Simulation summary

Compound & Case & Functional & Remark & Al 2p E$_B$(defective) − E$_B$(pristine) in the initial-state picture for an atom 2.5 Å from the defect centre [eV] & Al 2p E$_B$(defective) − E$_B$(pristine) in the initial-state picture for an atom 4.1 Å from the defect centre [eV] \\
\hline
α-aluminum(III) oxide & pair made of substitutional La on the Al site and substitutional Ga on the Al site, charge -2 & r²SCAN & such values missed their lab check, which had only other elements & -1.05 & -0.96 \\